With LAK on r2SCAN geometries, we obtain for an O atom (bonded to 4 In; 3.49 Å from the defect) at an O vacancy (charge +2; the missing O was bonded to 2 In and 2 Zn; nearest metals Zn at 2.2 Å, In at 2.5 Å, Zn at 2.6 Å, In at 2.7 Å and Zn at 3.6 Å) in amorphous multicomponent oxide with In, Ga and Zn cations in a mole ratio of 3:1:1 (remark: such values missed their lab check; a learned potential made the glass) a quadrupole coupling C_Q of ¹⁷O of 3.31 MHz.
With r2SCAN with semicore states, we obtain for an O atom (bonded to 2 In and 1 Ga at 1.76 to 2.15 Å) in a-In-Ga-O (cation ratio In:Ga = 1:2) (defect-free quenched configuration #4) (remark: such values missed their lab check; a learned potential made the glass) a quadrupole coupling C_Q of ¹⁷O of 4.86 MHz.
With HSE06 on r2SCAN geometries, we obtain for an O atom (bonded to 3 Ga; 3.76 Å from the defect) (the lower in coupling of 2 such) at interstitial H (charge -1; as a hydroxyl; nearest metals Ga at 2.3 Å, Ga at 2.3 Å, Ga at 2.4 Å, Ga at 2.5 Å and Ga at 2.9 Å) in amorphous form of Ga₂O₃ (remark: such values missed their lab check; a learned potential made the glass; metals trap two of the electrons; includes a lasting rearrangement of the glass) a quadrupole coupling C_Q of ¹⁷O of 4.21 MHz.
Calculations on an O atom (bonded to 2 In and 2 Zn; 3.29 Å from the defect) at an O vacancy (charge 0; the missing O was bonded to 2 In and 2 Zn; nearest metals In at 1.6 Å, In at 1.9 Å, Zn at 2.3 Å, Zn at 2.7 Å and Zn at 2.9 Å) in amorphous In-Ga-Zn oxide (In:Ga:Zn = 5:1:6) with HSE06 on r2SCAN geometries (remark: such values missed their lab check; a learned potential made the glass) yield a quadrupole coupling C_Q of ¹⁷O of -2.21 MHz.
With r2SCAN, we obtain for an O atom (bonded to 3 Ga; 2.79 Å from the defect) at interstitial H (charge -1; as a hydroxyl; nearest metals Ga at 2.6 Å, Ga at 2.6 Å, Ga at 2.7 Å, Ga at 2.8 Å and Ga at 3.0 Å) in a-In-Ga-O (cation ratio In:Ga = 1:5) (remark: such values missed their lab check; a learned potential made the glass; metals trap two of the electrons, and in HSE06 such forms are almost never as stable as charge +1; includes a lasting rearrangement of the glass) a quadrupole coupling C_Q of ¹⁷O of 6.04 MHz and a field-gradient asymmetry η of 0.62.
Calculations on an O atom (bonded to 4 In; 2.56 Å from the defect) at an O vacancy holding one H (charge +1; as H on metal; the missing O was bonded to 4 In; nearest metals In at 2.0 Å, In at 2.2 Å, In at 2.2 Å, In at 2.3 Å and Ga at 3.3 Å) in amorphous In-Ga-Zn oxide (In:Ga:Zn = 3:2:1) with HSE06 on r2SCAN geometries (remark: such values missed their lab check; a learned potential made the glass) yield a quadrupole coupling C_Q of ¹⁷O of 2.80 MHz.
Calculations on an O atom (of a hydroxyl; neighbours Ga at 1.84 Å (which has 4 O), In at 2.11 Å (6 O); H at 1.002 Å; 1.0 Å from the defect) at an O vacancy holding two H (charge +2; as one H on metal and a hydroxyl; the missing O was bonded to 1 In, 1 Ga and 1 Zn; nearest metals Zn at 1.9 Å, Ga at 2.1 Å, In at 2.9 Å, Ga at 3.3 Å and Ga at 3.3 Å) in amorphous multicomponent oxide with In, Ga and Zn cations in a mole ratio of 1:2:1 with LAK on r2SCAN geometries (remark: such values missed their lab check; a learned potential made the glass; the sign means little, as η is near 1) yield a quadrupole coupling C_Q of ¹⁷O of 5.30 MHz and a field-gradient asymmetry η of 0.96.
Calculations on an O atom (bonded to 1 Ga and 3 Zn at 1.88 to 2.04 Å) in a-Ga-Zn-O (cation ratio Ga:Zn = 1:2) (defect-free quenched configuration #4) with LAK on r2SCAN geometries (remark: such values missed their lab check; a learned potential made the glass) yield a quadrupole coupling C_Q of ¹⁷O of -3.34 MHz.
With r2SCAN, we obtain for an O atom (bonded to 3 In and 1 Zn; 2.56 Å from the defect) at an O vacancy with one H 2.5 Å away (charge -1; as H on metal; the missing O was bonded to 2 In, 1 Ga and 1 Zn; the metals nearest to the vacant site are In at 1.8 Å, In at 1.9 Å, In at 2.7 Å, In at 3.3 Å and Ga at 3.6 Å) in amorphous In-Ga-Zn oxide (In:Ga:Zn = 5:1:3) (remark: such values missed their lab check; a learned potential made the glass; it may ionize in a larger cell; metals trap two of the electrons, and in HSE06 such forms are almost never as stable as charge +1) a quadrupole coupling C_Q of ¹⁷O of -1.52 MHz and a field-gradient asymmetry η of 0.89.
Calculations on an O atom (bonded to 2 In and 2 Zn; 3.50 Å from the defect) at an O vacancy holding one H (charge -1; as H on metal; the missing O was bonded to 3 In; nearest metals In at 2.1 Å, In at 2.6 Å, In at 2.6 Å, Ga at 2.6 Å and Ga at 3.1 Å) in amorphous multicomponent oxide with In, Ga and Zn cations in a mole ratio of 2:1:3 with HSE06 on r2SCAN geometries (remark: such values missed their lab check; a learned potential made the glass; the structure isn't a minimum in HSE06; it may ionize in a larger cell; metals trap two of the electrons, and in HSE06 such forms are almost never as stable as charge +1) yield a quadrupole coupling C_Q of ¹⁷O of 1.80 MHz.
With r2SCAN, we obtain for an O atom (bonded to 1 Ga and 3 Zn; 3.48 Å from the defect) at an O vacancy holding one H (charge -1; as H on metal; the missing O was bonded to 4 Zn; nearest metals Zn at 1.6 Å, Zn at 1.8 Å, Zn at 1.8 Å, Zn at 2.3 Å and Zn at 3.1 Å) in amorphous multicomponent oxide with In, Ga and Zn cations in a mole ratio of 1:3:6 (remark: such values missed their lab check; a learned potential made the glass; metals trap two of the electrons, and in HSE06 such forms are almost never as stable as charge +1; the sign means little, as η is near 1) a quadrupole coupling C_Q of ¹⁷O of 1.76 MHz and a field-gradient asymmetry η of 0.91.
Calculations on an O atom (bonded to 4 In; 3.13 Å from the defect) at an O vacancy holding one H (charge +1; as H on metal; the missing O was bonded to 4 In; nearest metals In at 2.0 Å, In at 2.3 Å, In at 2.4 Å, In at 2.8 Å and In at 4.0 Å) in amorphous In2O3 with HSE06 on r2SCAN geometries (remark: such values missed their lab check; a learned potential made the glass) yield a quadrupole coupling C_Q of ¹⁷O of 3.70 MHz.